DFT results

Within DFT-PBE, Hf4CN [No. 65] (1/1 SL) is found to have a density of 12.86 g/cc, an average nearest-neighbor distance ⟨d_NN⟩ of 2.253 Å, a unit-cell parameter a of 7.597 Å, a b lattice parameter of 7.613 Å, a c of 3.305 Å and an average distance from N to its 6 nearest neighbors of 2.258 Å. Within DFT-PBE, Co2Ni2SiGe3 [P1] (2 + 2 superlattice) is found to have a density of 7.618 g/cc, an average nearest-neighbor distance ⟨d_NN⟩ of 2.328 Å, a unit-cell parameter a of 5.357 Å, a b lattice parameter of 5.959 Å, a c of 6.573 Å and an average distance from Ni to its 10 nearest neighbors of 2.577 Å.